Crystal, System, Method, Remark, IR intensity per cell with the field normal to the surface [km/mol]
OH-terminated α-cristobalite SiO2(101) with 4.9 single Si-OH groups per nm², "band of the Si-O stretch of O bonded to Al and Si (mixed with the Al-O stretch of O bonded to Al and Si; one mode per cell) at the reacting site before the step Al-O-H* + HfCl4 → Al-O-HfCl3* + HCl (earlier: AlMe3 monomer binds at O-H and loses Me as CH4, then H2O replaces the grafted group's Me with OH, releasing CH4 (twice)), cell area 1.6 nm²", DFT (PBEsol), not checked against measurements, 140